DFT results

Formula	Case	Theory	Calculated band gap [eV]
Zr₅Ga₃	film, in (101) orientation,, about 7 Å thick, with Al for the outermost Ga	HSE12s	0.00